First-principles data

Compound; Space group; Case; Functional; Remark; Result
AgCuY2O4; P-6m2, no. 187; 1:1 superlattice; r2SCAN meta-GGA; -; formation energy -2.59 eV/atom
CrHfZrSe; Pmma, no. 51; 2:2 superlattice; MACE-MPA-0 (machine-learned potential); -; volume 18.3 Å³/atom
ordered Mo0.5W0.5Pt2Pd2; P2/m, no. 10; 1:1 superlattice; GAM; doubtful: it includes the strain energy of another functional's geometry; formation energy -0.08 eV/atom
VHfTe4; P-3m1, no. 164; 2:2 superlattice; rVV10; -; formation energy -0.48 eV/atom